DFT results

At the SevenNet-l3i5 (machine-learned potential) level, the (010) surface of KAuSe (space group Cmcm) (8.1 Å film) shows an E_surf of 0.13 J/m^2.
At the DFT (PBEsol) level, the (010) surface plane of Ga₂GeSr₂ (space group C2/m) (slab thickness = 6.3 Å) shows an E_surf of 0.78 J/m^2.
According to DFT (PBEsol), the (0001) surface plane of CoMn₃ (space group P6₃/mmc) (slab thickness = 7.8 Å) has an E_surf of 3.22 J/m^2.
At the MS1 level, the (100) surface of Cd2SnSiP4 (space group I-4) (5.8 Å film) (remark: doubtful: it includes the strain energy of another functional's geometry) shows an E_surf of 0.72 J/m^2.
At the DFT (LDA) level, the (10-10) surface of Ba7Sr4Ca (space group P-3m1) (17.5 Å film) (remark: doubtful: it includes the strain energy of another functional's geometry) shows an E_surf of 0.63 J/m^2.
According to hybrid DFT (HSE06), the (100) surface plane of AgSn (space group I4/m) (slab thickness = 5.3 Å) (remark: doubtful: it includes the strain energy of another functional's geometry) has an E_surf of 0.51 J/m^2.
According to DFT (PBEsol), the (001) surface plane of Co₄Sn₆Y (space group I4̄2m) (slab thickness = 13.9 Å) has an E_surf of 1.13 J/m^2.
According to DFT (LDA), the (112̄0) surface plane of C₂CsPtRb (space group P3m1) (slab thickness = 11.0 Å) (remark: doubtful: it includes the strain energy of another functional's geometry) has an E_surf of 0.32 J/m^2.
According to DFT (PBEsol), the (112̄0) surface plane of SeZn (space group R3m) (slab thickness = 6.0 Å) has an E_surf of 0.40 J/m^2. When SeZn (F-43m) is measured, the surface energy is 0.6 J/m² ((110) face, fracture energy, fracture experiments).
According to MS0, the (101̄0) surface plane of BiIrY (space group P6̄2m) (slab thickness = 13.1 Å) (remark: doubtful: it includes the strain energy of another functional's geometry) has an E_surf of 1.16 J/m^2.
According to BEEF-vdW, the (100) surface plane of Na₂RbSe₄Ta (space group I4̄2m) (slab thickness = 15.1 Å) (remark: doubtful: it includes the strain energy of another functional's geometry) has an E_surf of 0.24 J/m^2.
According to SevenNet-0 (machine-learned potential), the (112̄0) surface plane of OSrTeZn (space group P6₃mc) (slab thickness = 6.2 Å) has an E_surf of 0.38 J/m^2.
According to DFT (PBEsol), the (101) surface plane of GaGeNb₄ (space group P4/mcc) (slab thickness = 10.0 Å) has an E_surf of 2.36 J/m^2.
At the DFT (PBEsol) level, the (100) surface of TlSe-type InGaSe2 (space group I4/mcm) (4.1 Å film) shows an E_surf of 0.31 J/m^2.
At the hybrid DFT (HSE06) level, the (110) surface of VPd (space group Pnma) (3.9 Å film) (remark: doubtful: it includes the strain energy of another functional's geometry) shows an E_surf of 1.75 J/m^2.
At the DFT (PBEsol) level, the (100) surface of CsRb4F5 (space group C2/m) (17.4 Å film) shows an E_surf of 0.44 J/m^2.
According to DFT (r2SCAN), the (010) surface plane of Ba₅In₂Zn (space group Pbam) (slab thickness = 21.2 Å) has an E_surf of 0.32 J/m^2.
According to hybrid DFT (HSE06), the (100) surface of YTi2Ga2 (space group I4/mmm) (6.0 Å film) (remark: doubtful: it includes the strain energy of another functional's geometry) has an E_surf of 1.68 J/m^2.
According to PET-OMat-S+D3(BJ) (machine-learned potential), the (001) surface of ScCrO3 (space group Pnma) (7.5 Å film) (remark: not the ground state) has an E_surf of 2.03 J/m^2.
At the hybrid DFT (HSE06) level, the (010) surface plane of Na₂Ni₂S₄Ti (space group C2/m) (slab thickness = 5.2 Å) (remark: doubtful: it includes the strain energy of another functional's geometry) shows an E_surf of 0.40 J/m^2.
At the DFT (r2SCAN) level, the (001) surface of Mg2La8In (space group C2/m) (22.8 Å film) shows an E_surf of 0.92 J/m^2.
According to hybrid DFT (HSE06), the (001) surface plane of Ag₄Au₃ (space group C2/m) (slab thickness = 12.5 Å) (remark: doubtful: it includes the strain energy of another functional's geometry) has an E_surf of 0.78 J/m^2.
At the DFT (LDA) level, the (100) surface plane of Cu₈In (space group I4/mmm) (slab thickness = 11.6 Å) (remark: doubtful: it includes the strain energy of another functional's geometry) shows an E_surf of 2.20 J/m^2.
At the MACE-MPA-0 (machine-learned potential) level, the (010) surface plane of Mg₅O₆V (space group C2/m) (slab thickness = 4.5 Å) shows an E_surf of 1.56 J/m^2.